Calculated properties

With DFT (r2SCAN), we obtain for Na<sub>3</sub>Cr<sub>3</sub>TiS<sub>8</sub> (space group No. 166) an atomic volume of 18.9 Å^3/atom. Calculations on Sr4As2Se (space group Fd-3m) with r²SCAN+rVV10 shifted to the HSE06 gap yield a direct absorption coefficient at 589 nm of 0.47 per μm and a limiting efficiency of a 0.5-micrometre-thick solar cell based on the direct absorption spectrum of 14.8 %. With DFT (r2SCAN), we obtain for Mg<sub>2</sub>Ag<sub>3</sub>Ga<sub>8</sub> (space group No. 12) a plasma frequency of 5.21 eV, a r.m.s. Fermi speed of 7.88 ×10⁵ m/s, a ρ·λ of 15.6 ×10⁻¹⁶ Ω m², an ω<sub>p</sub>,min of 4.37 eV, a largest principal value of ω<sub>p</sub> of 6.15 eV and a product of resistivity and electron mean free path along the most favourable axis of 11.9 ×10⁻¹⁶ Ω m². Calculations on BaPtZn<sub>2</sub>Ge (space group No. 107) with DFT (r2SCAN) yield a B<sub>0</sub> of 74 GPa.